Calculated properties

4H-SiC substrate with its polar faces covered by nitrided SiO2, O atom (bonded to 2 Si at 1.60 to 1.71 Å with an angle of 128°; 2.2 Å from the defect's centre; 4.1 Å into the amorphous SiO2 from the interface at the Si face (0001) of 4H-SiC) at interstitial H (charge -1; 2.1 Å into the amorphous SiO2 from the interface at the Si face (0001) of 4H-SiC) in a stack by r²SCAN ΔSCF on HSE06 geometries (remark: atoms' shifts narrowly missed their lab check; one small model of the interface) → ΔBE (O 1s, same atom, with defect minus without) -1.96 eV
amorphous Ga-Zn-O with Ga:Zn = 1:1, O atom (neighbours Zn at 1.88 Å (which has 4 O), Ga at 1.88 Å (4 O), Zn at 2.07 Å (3 O), Zn at 2.25 Å (4 O); 2.67 Å from the defect) at interstitial H (charge -1; as H on metal; nearest metals Zn at 1.6 Å, Zn at 1.8 Å, Ga at 2.9 Å, Zn at 3.2 Å and Zn at 3.3 Å) by LAK ΔSCF on r²SCAN geometries (remark: not checked against measurements; a learned potential made the glass; usually not the lowest form at this charge; without the cell's charged background, about 0.2 eV higher per unit of positive charge) → O 1s core-level shift (CLS) from the mean O binding energy in the pristine film -0.42 eV
In-Ga-Zn oxide (amorphous, 1:3:2 metal atomic ratio), O atom (of a hydroxyl; neighbours In at 2.09 Å (which has 5 O), In at 2.16 Å (6 O); H at 0.986 Å; 0.99 Å from the defect) at interstitial H (charge +1; as a hydroxyl; nearest metals Ga at 2.4 Å, In at 2.5 Å, In at 2.5 Å, Zn at 2.7 Å and Ga at 2.9 Å) by HSE06 ΔSCF on r²SCAN geometries (remark: a learned potential made the glass; without the cell's charged background, about 0.2 eV higher per unit of positive charge) → O 1s core-level shift (CLS) from the mean O binding energy in the pristine film 1.18 eV
monoclinic HfO2, Sr_Hf-S_O, charge 0, on the O site with 3 Hf at 2.04 to 2.14 Å, atom: O with 2 Hf at 1.99 to 2.02 Å and 1 Sr at 2.48 Å, 2.5 Å from the defect by HSE06 ΔSCF on r²SCAN geometries (remark: such values missed their lab check) → O 1s core-level shift relative to the same site in the perfect crystal -0.76 eV, ΔEB(O 1s) relative to the perfect-crystal O site average -1.02 eV
In-Ga-Zn oxide (amorphous, 1:1:2 metal atomic ratio), O atom (neighbours Ga at 1.85 Å (which has 4 O), Zn at 1.90 Å (4 O), Ga at 1.93 Å (3 O); 3.07 Å from the defect) at an O vacancy (charge 0; the missing O was bonded to 1 Ga and 2 Zn; nearest metals Zn at 1.6 Å, Ga at 1.6 Å, Zn at 2.1 Å, Zn at 3.3 Å and Ga at 3.3 Å) by r²SCAN ΔSCF (remark: not checked against measurements; a learned potential made the glass; includes a lasting rearrangement of the glass) → O 1s core-level shift (CLS) from the mean O binding energy in the pristine film -0.02 eV
amorphous In-Ga-Zn oxide (In:Ga:Zn = 1:3:6), O atom (neighbours Zn at 2.04 Å (which has 5 O), Zn at 2.07 Å (4 O), In at 2.08 Å (5 O), Zn at 2.15 Å (4 O); 2.41 Å from the defect) at an O vacancy (charge +2; the missing O was bonded to 1 In and 3 Zn; nearest metals Zn at 2.2 Å, Zn at 2.2 Å, Zn at 2.3 Å, In at 2.4 Å and Zn at 3.0 Å) by HSE06 ΔSCF on r²SCAN geometries (remark: not checked against measurements; a learned potential made the glass; includes a lasting rearrangement of the glass; without the cell's charged background, about 0.2 eV higher per unit of positive charge) → O 1s core-level shift (CLS) from the mean O binding energy in the pristine film 0.03 eV
baddeleyite (ZrO2), La_Zr-C_O, charge -1, on the O site with 4 Zr at 2.15 to 2.27 Å, atom: O with 2 Zr at 1.99 to 2.10 Å and 1 La at 2.32 Å, 2.3 Å from the defect by PBEsol ΔSCF on r²SCAN geometries (remark: such values missed their lab check) → O 1s core-level shift relative to the same site in the perfect crystal -0.56 eV, ΔEB(O 1s) relative to the perfect-crystal O site average -0.79 eV
bare hexagonal La2O3(0001), O atom (in OH; bonded to H, and to 2 La of the surface; accepting an H bond from O) of reacted H2O2 (split into 2 × OH (on La)), coverage 0.83 per nm² by r²SCAN ΔSCF on r²SCAN+rVV10 geometries (remark: its lab check passed, but had no case like this; the substrate's O line converged slowly; other products may be lower; a little less sure, as it converged slowly) → ΔBE(O 1s) vs. the substrate peak 2.01 eV, relaxation contribution to the O 1s chemical shift with respect to the substrate peak 1.48 eV
α-Al2O3(1-102) after hydroxylation, with 4.1 OH/nm² in terminal and 4.1 OH/nm² in bridging positions, O atom (bonded to C, and to Al of the surface) of intact adsorbed acetylacetone (enol), adsorbed at an areal density of 0.82/nm² by PBEsol ΔSCF on r²SCAN+rVV10 geometries (remark: not checked against measurements; at best metastable, as a reacted form is lower) → core-level shift (CLS) of O 1s with respect to O bound to C in the free acetylacetone molecule -0.08 eV
amorphous Ga-Zn-O with Ga:Zn = 5:1, O atom (of a hydroxyl; neighbours Ga at 1.93 Å (which has 5 O), Ga at 2.11 Å (4 O); H at 0.968 Å; 0.97 Å from the defect) at interstitial H (charge -1; as a hydroxyl; nearest metals Ga at 2.4 Å, Ga at 2.6 Å, Zn at 2.7 Å, Ga at 3.0 Å and Ga at 3.2 Å) by HSE06 ΔSCF on r²SCAN geometries (remark: a learned potential made the glass; metals trap two of the electrons; includes a lasting rearrangement of the glass; without the cell's charged background, about 0.2 eV higher per unit of positive charge) → O 1s core-level shift (CLS) from the mean O binding energy in the pristine film 0.61 eV
amorphous SiO2 film on amorphous InGaZnO4, O atom (bonded to 1 H at 0.97 Å, 1 Zn at 2.11 Å and 2 In at 2.20 to 2.42 Å; bonded to the added H; 2.0 Å into the amorphous InGaZnO4 from the interface) at an O vacancy with added H and F (charge +2; 2.9 Å into the amorphous InGaZnO4 from the interface) in a stack by HSE06 ΔSCF (remark: atoms' shifts narrowly missed their lab check; one small model of the interface; includes a wider rearrangement of the stack) → ΔBE (O 1s, same atom, with defect minus without) 2.00 eV
m-phase HfO2(001) on an amorphous SiO2 layer, O atom (bonded to 4 Hf at 2.11 to 2.19 Å; 3.1 Å from the defect's centre; 2.7 Å into the monoclinic HfO2 from the interface) at an O vacancy (charge -2; 3.5 Å into the monoclinic HfO2 from the interface) in a stack by PBEsol ΔSCF on HSE06 geometries (remark: atoms' shifts narrowly missed their lab check; one small model of the interface) → ΔBE (O 1s, same atom, with defect minus without) -0.57 eV, O 1s chemical shift due to initial-state effects, relative to the same atom in the defect-free system -0.48 eV, final-state contribution to the O 1s core-level shift relative to the same atom without the defect -0.09 eV